Computed values

[r²SCAN] Ni2Mn (031) [No. 71]: surface formation energy = 2.08 J/m2
[a dielectric-dependent hybrid + spin-orbit coupling] junction between β-Al0.25In0.5Ga1.25O3 and β-Al0.75In0.5Ga0.75O3 on β-In0.5Ga1.5O3(001): conduction band step from β-Al0.25In0.5Ga1.25O3 to β-Al0.75In0.5Ga0.75O3 = 0.186 eV, computed band gap Eg of β-Al0.25In0.5Ga1.25O3 = 4.47 eV, computed band gap Eg of β-Al0.75In0.5Ga0.75O3 = 4.78 eV
[r2SCAN+rVV10] Cd(0001) coating on HfO2(210) (polar orthorhombic hafnia type): interfacial spacing d = 2.30 angstrom
[r2SCAN+rVV10] film of TiSi(110) (Pnma) on YAlO3(100) (Pnma) (remark: this method failed a lab check: work of separation): W_sep = 1.94 J/m2
[a dielectric-dependent hybrid + spin-orbit coupling] β-Al1.5In0.5O3/β-Al0.5In0.5GaO3 on β-Ga2O3(001): conduction band step from β-Al1.5In0.5O3 to β-Al0.5In0.5GaO3 = -0.821 eV, computed band gap Eg of β-Al1.5In0.5O3 = 6.11 eV, computed band gap Eg of β-Al0.5In0.5GaO3 = 4.81 eV
[r2SCAN+rVV10] film of Cu(111) (Fm-3m) on NdNbO4(010) (C2/c) (remark: this method failed a lab check: work of separation): W_sep = 0.848 J/m2
[r2SCAN+rVV10] I-42d CuBSe2(103) on P63mc AlN(10-10): W_sep = 1.26 J/m2, minimum interfacial distance = 1.91 angstrom, interface dipole = 0.321 eV
[r2SCAN+rVV10] film of CdSe(110) (F-43m) on BeTe(100) (F-43m): W_sep = 0.491 J/m2, minimum interfacial distance = 2.13 angstrom, interface dipole = -0.350 eV
[r2SCAN+rVV10] Pt(001) coating on zircon-type ZrSiO4(100): interfacial spacing d = 1.88 angstrom
[r2SCAN+rVV10] R-3m Bi(0001) on P21/c Ba2Bi2O5(10-1): minimum interfacial distance = 2.88 angstrom, interface dipole = 0.814 eV
[r2SCAN+rVV10] film of Ru5Si3(100) (Pbam) on Na2Se(111) (Fm-3m) (remark: this method failed a lab check: work of separation): W_sep = 0.938 J/m2
[r2SCAN+rVV10] Fm-3m Cu(100) on Pnma Sr2Ge(001) (remark: this method failed a lab check: work of separation): W_sep = 1.58 J/m2
[r2SCAN+rVV10 with HSE06 band edges] Ti5Si3(10-10) (P63/mcm) contact to Ba3GeO(010) (Pnma) (remark: this method failed a lab check: a barrier's change between two metals on one substrate): Ec − EF at the interface = 0.519 eV, EF − Ev at the interface = 0.0610 eV
[r2SCAN+rVV10] film of Ga2O3(01-12) (R-3c) on Ta2O5(100) (C2/c): W_sep = 3.00 J/m2, minimum interfacial distance = 1.90 angstrom, interface dipole = -1.09 eV
[r2SCAN+rVV10] film of NiB(010) (Cmcm) on W(100) (Im-3m), lattice match 4: W_sep = 4.50 J/m2, minimum interfacial distance = 2.33 angstrom, ΔΦ (NiB relative to W) = 0.636 eV
[r2SCAN+rVV10] P-3m1 ZrS2(0001) on P63/mmc WSe2(0001): W_sep = 0.277 J/m2, minimum interfacial distance = 3.50 angstrom, interface dipole = 0.244 eV
[r2SCAN+rVV10 with HSE06 band edges] LaOF(101) (P4/nmm) on an Al2O3(0001) (R-3c) substrate: valence band step from Al2O3 to LaOF = 0.211 eV, conduction band step from Al2O3 to LaOF = -1.59 eV
[r²SCAN] Te2O5 [No. 4]: modulus of rigidity = 45 GPa, Young's modulus E = 105 GPa
[r2SCAN+rVV10 with HSE06 band edges] CaMg2Sb2(10-11) (P-3m1) on a SiC2N4(111) (Pn-3m) substrate, lattice match 2: valence band step from SiC2N4 to CaMg2Sb2 = 2.84 eV, conduction band step from SiC2N4 to CaMg2Sb2 = -1.55 eV
[a dielectric-dependent hybrid + spin-orbit coupling] La0.5Bi0.5Al0.75Sc0.25O3/LaGaO3 on LaGaO3(001) (remark: this method failed a lab check: barrier for electrons): conduction band step from La0.5Bi0.5Al0.75Sc0.25O3 to LaGaO3 = 1.18 eV
[r2SCAN+rVV10 with HSE06 band edges] P41212 Ti5Si4(100) on R-3m NaErS2(0001) (remark: this method failed a lab check: a barrier's change between two metals on one substrate; 4f levels left out): Ec − EF at the interface = 0.621 eV, EF − Ev at the interface = 2.52 eV
[r2SCAN+rVV10] film of InSb(110) (F-43m) on Ge(110) (Fd-3m): W_sep = 1.16 J/m2, minimum interfacial distance = 2.59 angstrom, interface dipole = -0.438 eV
[r2SCAN+rVV10] film of Ti3SiC2(0001) (P63/mmc) on 6H SiC(0001)B: minimum interfacial distance = 2.30 angstrom, interface dipole = -0.160 eV
[r2SCAN+rVV10 with HSE06 band edges] GeSb2Te4(0001) (R-3m) on a MgCl2(0001) (P-3m1) substrate: valence band step from MgCl2 to GeSb2Te4 = 4.46 eV, conduction band step from MgCl2 to GeSb2Te4 = -2.31 eV
[r2SCAN+rVV10 with HSE06 band edges] Fm-3m TiN(100) on P4/nmm BiOF(001) (remark: this method failed a lab check: a barrier's change between two metals on one substrate): Ec − EF at the interface = -0.189 eV, EF − Ev at the interface = 4.39 eV
[r2SCAN+rVV10] Ti(0001) coating on bixbyite-type Sc2O3(110) (remark: this method failed a lab check: a work of adhesion's change between two substrates): W_sep = 2.07 J/m2, work of adhesion (lesser of the work of separation and twice the metal surface energy) = 2.07 J/m2, Young's contact angle = 97.9 degrees
[r2SCAN+rVV10] film of MgSe(100) (Fm-3m) on BaSnO3(100) (Pm-3m): W_sep = 0.950 J/m2, minimum interfacial distance = 2.09 angstrom, interface dipole = 1.00 eV
[r2SCAN+rVV10] film of K3OI(100) (Pm-3m) on ZnO(10-10) (P63mc): W_sep = 1.60 J/m2, minimum interfacial distance = 1.91 angstrom, interface dipole = -2.50 eV
[r²SCAN] Y3Mo/a-SiO2 (remark: a learned potential made the glass): effective metal work function = 3.07 eV, Φm of the separated electrode = 2.84 eV
[r2SCAN+rVV10] film of Sn(100) (I41/amd) on CuAu3(111) (Pm-3m): W_sep = 1.61 J/m2, minimum interfacial distance = 2.73 angstrom, ΔΦ (Sn relative to CuAu3) = -0.865 eV
[HSE06 + spin-orbit coupling] junction between In0.1875Al0.6875Ga0.125As and GaSb0.1875As0.8125 on GaAs(001): conduction band step from In0.1875Al0.6875Ga0.125As to GaSb0.1875As0.8125 = -0.217 eV, valence band step from GaSb0.1875As0.8125 to In0.1875Al0.6875Ga0.125As = -0.637 eV, computed band gap Eg of In0.1875Al0.6875Ga0.125As = 1.84 eV, computed band gap Eg of GaSb0.1875As0.8125 = 0.989 eV
[r2SCAN+rVV10] YFe2Si2 [I4/mmm]: work of adhesion Wad on MgO(001) (r2SCAN+rVV10) = 0.77 J/m2